| Formula | Space group | Case | Functional | Remark | IP [eV] | observed |
|---|---|---|---|---|---|---|
| rock salt KCl (001) surface | - | film thickness 18.7 Å | PBEsol | - | 6.2 | KCl (Fm-3m): ionisation energy 8.72 eV (photoelectric threshold) |
| YScInN3 | P3m1 | (11-20) surface, 6.7 Å film | revPBE | - | 3.4 | - |
| Ga3PAs2 (010) surface | Imm2 | film thickness 11.8 Å | RPBE+D3 | - | 4.9 | - |
| AgCuIn2S4 | I-4 | (100) surface, 8.4 Å film | HSE06 | - | 5.6 | - |
| AlGa2In2P5 (11-20) surface | R3m | film thickness 4.0 Å | r2SCAN | - | 5.9 | - |
| BaHCl | - | film, in (100) orientation,, roughly 9 Å in thickness, outermost Ba sites occupied by Sr | LAK | - | 5.9 | - |
| In2SeS | R3m | 2D slab, 2 layers thick | PBE0@PBE | doubtful | 6.8 | - |
| ZnBeS2 (11-20) surface | R3m | film thickness 5.4 Å | PBE | - | 6.3 | - |
| Ge3Si (10-10) surface | P6_3mc | film thickness: 13.7 Å, termination: H | HSE06@PBE | - | 4.7 | - |
| Ga3As2Sb (11-20) surface | P3m1 | film thickness 6.2 Å | vdW-DF-cx | - | 4.9 | - |
| Hf3ZrO8 (010) surface | Cmmm | film thickness 10.4 Å | PBE | - | 6.9 | - |
| BiCuSeO | P4/nmm | (100) surface, 9.7 Å film | r2SCAN | - | 4.2 | - |